According to r2SCAN meta-GGA, NbO₈TlV₂ (space group Pc) has a ΔE_f of -2.42 eV/atom.
According to r2SCAN meta-GGA, BaBr₆O₂U (space group P1̄) has a ΔE_f of -1.95 eV/atom.
According to DFT (PBEsol), ZrTi3As2 (space group I4/mmm) has a ΔE_f of -0.97 eV/atom.
According to r2SCAN+rVV10, AcNaSb₂Se (space group P2₁/m) has a ΔE_f of -1.22 eV/atom.
According to DFT (PBEsol), BiHMgTl (space group P4/nmm) has a ΔE_f of -0.12 eV/atom.
According to r2SCAN meta-GGA, B₂LaN₃ (space group Cm) has a ΔE_f of -1.49 eV/atom.
At the r2SCAN meta-GGA level, ZrTa3H4 (space group P2/m) shows a ΔE_f of -0.27 eV/atom.
At the PBE0 level, 6H-Ba₃O₉SrTa₂ shows a ΔE_f of -3.12 eV/atom.
At the r2SCAN+D4 level, HgO₃Ti (space group C2/m) shows a ΔE_f of -2.18 eV/atom.
According to r2SCAN+D4, I₂NbS₂ (space group C2/m) has a ΔE_f of -0.78 eV/atom.
According to r2SCAN+rVV10, HgO (space group C2/c) has a ΔE_f of -0.45 eV/atom. Experimentally, HgO (red, Pnma) has a formation enthalpy of -90.71 kJ/mol (298 K).
According to r2SCAN meta-GGA, BiLiSe₂ (space group I4₁/amd) has a ΔE_f of -0.79 eV/atom.
At the r2SCAN meta-GGA level, RbPd4AuP2 (space group I4/mmm) shows a ΔE_f of -0.26 eV/atom.
At the r2SCAN meta-GGA level, AlSrZn₄ (space group Cmmm) shows a ΔE_f of -0.25 eV/atom.
At the r2SCAN+rVV10 level, BaGaGeH (space group P3m1) shows a ΔE_f of -0.61 eV/atom.
At the r2SCAN+rVV10 level, F₅KLuNa (space group P1̄) shows a ΔE_f of -3.71 eV/atom.
According to HSE06 hybrid DFT, CdSb₂Sr₂ (space group Cmc2₁) has a ΔE_f of -0.98 eV/atom.
At the r2SCAN meta-GGA level, NbO₂Ti (space group R3̄m) shows a ΔE_f of -2.48 eV/atom.
At the r2SCAN+D4 level, Cl₄CuSc (space group P2/c) shows a ΔE_f of -1.82 eV/atom.
According to r2SCAN+rVV10, Ca₃F₄Pb (space group P4/mmm) has a ΔE_f of -3.38 eV/atom.
At the r2SCAN meta-GGA level, C₂MoTi (space group R3m) shows a ΔE_f of -0.58 eV/atom.
At the r2SCAN+rVV10 level, As₄Pd₄Zr₃ (space group P4̄3m) shows a ΔE_f of -0.79 eV/atom.
At the DFT (PBEsol) level, Cd₂LaPt₂ (space group I4/mmm) shows a ΔE_f of -0.67 eV/atom.
According to r2SCAN meta-GGA, chalcopyrite As₂BeSi has a ΔE_f of -0.30 eV/atom.